Task: estimate the r2SCAN result for a neutral vacant P site (next to 1 Nb, 4 P and 4 Ta) in tetragonal ordered Ta0.5Nb0.5SiP (space group No. 99) (24-atom supercell).
Answer: mean outward relaxation of the nearest neighbours around the defect 0.008 angstrom and max. displacement of host atoms 0.075 angstrom

Q: What does r2SCAN give for the (100) surface of Rb2Si2Se5 (space group C2/c) (7.9 Å film) (remark: doubtful: it includes the strain energy of another functional's geometry)?
A: The surface energy is 0.12 J/m².